DFT results

Crystal & Case & Method & Remark & Result \\
\hline
gaseous AsCl2(NiPr2) & name: dichloro(diisopropylamino)arsine & PBE0-D3(BJ)//ωB97X-D3(BJ) & not checked against measurements & first vertical ionization energy 8.33 eV; adiabatic electron affinity 1.32 eV; vertical detachment energy (VDE) of the anion 3.41 eV \\
gaseous SbMe2(NEtMe) & name: (ethylmethylamido)dimethylantimony & r²SCAN-D4//ωB97X-D3(BJ) & not checked against measurements & first vertical ionization energy 7.47 eV; ionization energy (adiabatic) 6.86 eV \\